Y3Au7Sn3 [P63/m] by r2SCAN -> Drude plasma frequency 3.67 eV, root-mean-square Fermi velocity 5.31 ×10⁵ m/s, figure of merit ρ0λ 21.3 ×10⁻¹⁶ Ω m², min. plasma freq. 3.46 eV, highest plasma frequency ωp in any direction 3.77 eV, resistivity–mean free path product along the best axis 20.2 ×10⁻¹⁶ Ω m²
Al4GePt3Y2 [#115] by r2SCAN -> Drude plasma frequency 4.72 eV, root-mean-square Fermi velocity 5.67 ×10⁵ m/s, figure of merit ρ0λ 13.8 ×10⁻¹⁶ Ω m², min. plasma freq. 2.67 eV, highest plasma frequency ωp in any direction 5.46 eV, resistivity–mean free path product along the best axis 10.5 ×10⁻¹⁶ Ω m²
Hf2Pd2In [P4/mbm] by r2SCAN -> Drude plasma frequency 3.95 eV, root-mean-square Fermi velocity 4.86 ×10⁵ m/s, figure of merit ρ0λ 16.5 ×10⁻¹⁶ Ω m², min. plasma freq. 2.53 eV, highest plasma frequency ωp in any direction 5.84 eV, resistivity–mean free path product along the best axis 8.22 ×10⁻¹⁶ Ω m²
AlW3 [#223] by r2SCAN -> Drude plasma frequency 4.64 eV, root-mean-square Fermi velocity 5.72 ×10⁵ m/s, figure of merit ρ0λ 13.3 ×10⁻¹⁶ Ω m²
Ca2Rh12Ge7 [P-6] by r2SCAN -> Drude plasma frequency 1.98 eV, root-mean-square Fermi velocity 2.19 ×10⁵ m/s, figure of merit ρ0λ 30.8 ×10⁻¹⁶ Ω m², min. plasma freq. 1.82 eV, highest plasma frequency ωp in any direction 2.27 eV, resistivity–mean free path product along the best axis 21.2 ×10⁻¹⁶ Ω m²
Au7Pd5Sr [#44] by r2SCAN -> Drude plasma frequency 4.21 eV, root-mean-square Fermi velocity 5.48 ×10⁵ m/s, figure of merit ρ0λ 16.7 ×10⁻¹⁶ Ω m², min. plasma freq. 3.99 eV, highest plasma frequency ωp in any direction 4.34 eV, resistivity–mean free path product along the best axis 15.0 ×10⁻¹⁶ Ω m²
CoRh6V3 [#11] by r2SCAN -> Drude plasma frequency 2.87 eV, root-mean-square Fermi velocity 2.35 ×10⁵ m/s, figure of merit ρ0λ 15.9 ×10⁻¹⁶ Ω m², min. plasma freq. 2.18 eV, highest plasma frequency ωp in any direction 3.30 eV, resistivity–mean free path product along the best axis 12.0 ×10⁻¹⁶ Ω m²
Cu3SiSr2 [#25] by r2SCAN -> Drude plasma frequency 3.59 eV, root-mean-square Fermi velocity 4.35 ×10⁵ m/s, figure of merit ρ0λ 18.7 ×10⁻¹⁶ Ω m², min. plasma freq. 2.60 eV, highest plasma frequency ωp in any direction 4.27 eV, resistivity–mean free path product along the best axis 14.6 ×10⁻¹⁶ Ω m²
MgRhSn3 [C2/m] by r2SCAN -> Drude plasma frequency 3.48 eV, root-mean-square Fermi velocity 5.86 ×10⁵ m/s, figure of merit ρ0λ 25.4 ×10⁻¹⁶ Ω m², min. plasma freq. 3.10 eV, highest plasma frequency ωp in any direction 3.69 eV, resistivity–mean free path product along the best axis 22.1 ×10⁻¹⁶ Ω m²
Y5MgIn3 [P63/mcm] by r2SCAN -> Drude plasma frequency 1.87 eV, root-mean-square Fermi velocity 2.60 ×10⁵ m/s, figure of merit ρ0λ 40.4 ×10⁻¹⁶ Ω m², min. plasma freq. 1.43 eV, highest plasma frequency ωp in any direction 2.53 eV, resistivity–mean free path product along the best axis 23.6 ×10⁻¹⁶ Ω m²
La2NSb [#129] by r²SCAN+rVV10 -> Drude plasma frequency 0.47 eV, root-mean-square Fermi velocity 2.22 ×10⁵ m/s, figure of merit ρ0λ 546 ×10⁻¹⁶ Ω m², min. plasma freq. 0.46 eV, highest plasma frequency ωp in any direction 0.48 eV, resistivity–mean free path product along the best axis 483 ×10⁻¹⁶ Ω m²
Ba3Ag3In [Cmcm] by r2SCAN -> Drude plasma frequency 2.23 eV, root-mean-square Fermi velocity 2.99 ×10⁵ m/s, figure of merit ρ0λ 32.1 ×10⁻¹⁶ Ω m², min. plasma freq. 1.72 eV, highest plasma frequency ωp in any direction 2.74 eV, resistivity–mean free path product along the best axis 22.2 ×10⁻¹⁶ Ω m²
CrCu5Pt6 [#71] by r2SCAN -> Drude plasma frequency 3.35 eV, root-mean-square Fermi velocity 3.14 ×10⁵ m/s, figure of merit ρ0λ 16.2 ×10⁻¹⁶ Ω m², min. plasma freq. 3.16 eV, highest plasma frequency ωp in any direction 3.69 eV, resistivity–mean free path product along the best axis 13.3 ×10⁻¹⁶ Ω m²
InRhY [#189] by r2SCAN -> Drude plasma frequency 3.31 eV, root-mean-square Fermi velocity 3.91 ×10⁵ m/s, figure of merit ρ0λ 18.9 ×10⁻¹⁶ Ω m², min. plasma freq. 2.83 eV, highest plasma frequency ωp in any direction 4.11 eV, resistivity–mean free path product along the best axis 12.4 ×10⁻¹⁶ Ω m²
LaRuSn3 [Pm-3n] by r2SCAN -> Drude plasma frequency 1.83 eV, root-mean-square Fermi velocity 2.31 ×10⁵ m/s, figure of merit ρ0λ 37.0 ×10⁻¹⁶ Ω m²
CeN (cerium nitride) [#225] by r2SCAN -> Drude plasma frequency 3.28 eV, root-mean-square Fermi velocity 2.68 ×10⁵ m/s, figure of merit ρ0λ 16.4 ×10⁻¹⁶ Ω m², spin polarization of the current -36 %
ordered Sr0.5Ca0.5Mg3 [#38] by r2SCAN -> Drude plasma frequency 4.49 eV, root-mean-square Fermi velocity 6.06 ×10⁵ m/s, figure of merit ρ0λ 15.6 ×10⁻¹⁶ Ω m², min. plasma freq. 4.24 eV, highest plasma frequency ωp in any direction 4.69 eV, resistivity–mean free path product along the best axis 14.4 ×10⁻¹⁶ Ω m²
GaHf2Zn3 [#25] by r2SCAN -> Drude plasma frequency 3.95 eV, root-mean-square Fermi velocity 5.02 ×10⁵ m/s, figure of merit ρ0λ 16.3 ×10⁻¹⁶ Ω m², min. plasma freq. 3.43 eV, highest plasma frequency ωp in any direction 4.76 eV, resistivity–mean free path product along the best axis 11.7 ×10⁻¹⁶ Ω m²
BiGeRh2 [#26] by r2SCAN -> Drude plasma frequency 3.37 eV, root-mean-square Fermi velocity 6.82 ×10⁵ m/s, figure of merit ρ0λ 30.5 ×10⁻¹⁶ Ω m², min. plasma freq. 2.44 eV, highest plasma frequency ωp in any direction 4.71 eV, resistivity–mean free path product along the best axis 15.6 ×10⁻¹⁶ Ω m²
Au4In2La3 [#12] by r2SCAN -> Drude plasma frequency 3.40 eV, root-mean-square Fermi velocity 4.18 ×10⁵ m/s, figure of merit ρ0λ 19.9 ×10⁻¹⁶ Ω m², min. plasma freq. 2.93 eV, highest plasma frequency ωp in any direction 3.88 eV, resistivity–mean free path product along the best axis 16.9 ×10⁻¹⁶ Ω m²
CrNbSi [#189] by r2SCAN -> Drude plasma frequency 1.96 eV, root-mean-square Fermi velocity 2.17 ×10⁵ m/s, figure of merit ρ0λ 30.9 ×10⁻¹⁶ Ω m², min. plasma freq. 1.81 eV, highest plasma frequency ωp in any direction 2.24 eV, resistivity–mean free path product along the best axis 24.9 ×10⁻¹⁶ Ω m²
B3RhTa [#63] by r2SCAN -> Drude plasma frequency 4.44 eV, root-mean-square Fermi velocity 5.90 ×10⁵ m/s, figure of merit ρ0λ 15.5 ×10⁻¹⁶ Ω m², min. plasma freq. 3.71 eV, highest plasma frequency ωp in any direction 5.16 eV, resistivity–mean free path product along the best axis 11.6 ×10⁻¹⁶ Ω m²
Ag6AuGa [P4/mmm] by r2SCAN -> Drude plasma frequency 6.89 eV, root-mean-square Fermi velocity 11.4 ×10⁵ m/s, figure of merit ρ0λ 12.1 ×10⁻¹⁶ Ω m², min. plasma freq. 6.63 eV, highest plasma frequency ωp in any direction 7.39 eV, resistivity–mean free path product along the best axis 10.8 ×10⁻¹⁶ Ω m²
La6Co2Ga [Immm] by r2SCAN -> Drude plasma frequency 1.91 eV, root-mean-square Fermi velocity 2.04 ×10⁵ m/s, figure of merit ρ0λ 30.8 ×10⁻¹⁶ Ω m², min. plasma freq. 1.68 eV, highest plasma frequency ωp in any direction 2.10 eV, resistivity–mean free path product along the best axis 26.4 ×10⁻¹⁶ Ω m²
Ir2PdRh3 [#123] by r2SCAN -> Drude plasma frequency 7.30 eV, root-mean-square Fermi velocity 4.87 ×10⁵ m/s, figure of merit ρ0λ 4.88 ×10⁻¹⁶ Ω m², min. plasma freq. 6.20 eV, highest plasma frequency ωp in any direction 7.79 eV, resistivity–mean free path product along the best axis 4.29 ×10⁻¹⁶ Ω m²
Ba2GeTe5Y [#36] by r²SCAN+rVV10 -> Drude plasma frequency 1.76 eV, root-mean-square Fermi velocity 8.12 ×10⁵ m/s, figure of merit ρ0λ 130 ×10⁻¹⁶ Ω m², min. plasma freq. 0.08 eV, highest plasma frequency ωp in any direction 3.04 eV, resistivity–mean free path product along the best axis 43.8 ×10⁻¹⁶ Ω m²
full-Heusler Co2SnZr by r2SCAN -> Drude plasma frequency 3.18 eV, root-mean-square Fermi velocity 5.69 ×10⁵ m/s, figure of merit ρ0λ 28.2 ×10⁻¹⁶ Ω m², spin polarization of the current 100 %
In15MgSn4 [#123] by r2SCAN -> Drude plasma frequency 7.44 eV, root-mean-square Fermi velocity 11.2 ×10⁵ m/s, figure of merit ρ0λ 10.6 ×10⁻¹⁶ Ω m², min. plasma freq. 6.20 eV, highest plasma frequency ωp in any direction 7.99 eV, resistivity–mean free path product along the best axis 9.38 ×10⁻¹⁶ Ω m²
AlPtSrZn2 [#44] by r2SCAN -> Drude plasma frequency 5.33 eV, root-mean-square Fermi velocity 6.97 ×10⁵ m/s, figure of merit ρ0λ 13.1 ×10⁻¹⁶ Ω m², min. plasma freq. 4.00 eV, highest plasma frequency ωp in any direction 6.33 eV, resistivity–mean free path product along the best axis 9.47 ×10⁻¹⁶ Ω m²
Al2Pd5Ta [#139] by r2SCAN -> Drude plasma frequency 3.49 eV, root-mean-square Fermi velocity 4.07 ×10⁵ m/s, figure of merit ρ0λ 18.6 ×10⁻¹⁶ Ω m², min. plasma freq. 2.31 eV, highest plasma frequency ωp in any direction 3.95 eV, resistivity–mean free path product along the best axis 13.8 ×10⁻¹⁶ Ω m²
La3Au4Al2 [C2/m] by r2SCAN -> Drude plasma frequency 3.26 eV, root-mean-square Fermi velocity 3.73 ×10⁵ m/s, figure of merit ρ0λ 19.7 ×10⁻¹⁶ Ω m², min. plasma freq. 2.67 eV, highest plasma frequency ωp in any direction 3.82 eV, resistivity–mean free path product along the best axis 16.3 ×10⁻¹⁶ Ω m²
AsAuO6Te [#163] by r2SCAN -> Drude plasma frequency 0.89 eV, root-mean-square Fermi velocity 2.18 ×10⁵ m/s, figure of merit ρ0λ 194 ×10⁻¹⁶ Ω m², min. plasma freq. 0.88 eV, highest plasma frequency ωp in any direction 0.89 eV, resistivity–mean free path product along the best axis 177 ×10⁻¹⁶ Ω m²